First-principles data

PBEsol gives an antimony substitutional on tantalum (Sb(Ta)) in Ta2O5 (tantalum pentoxide) in Cmmm (1 in 8) a substitution energy of 5.49 eV.